formula	space group	system	functional	E_form [eV]
BiSbSe3	-	neutral Bi-on-Se antisite defect (Bi(Se)) (next to 3 Bi) in a sheet, +1.5% in-plane biaxial strain, 35-atom supercell, referenced to the pure elements	PBEsol	1.46
GaAl2N3	P-3m1, no. 164	neutral vacancy on the N sublattice (V(N)) (next to 3 Al and 3 Ga), 24 atoms per supercell, pure elements as reference	PET-OMat-S (machine-learned potential)	3.37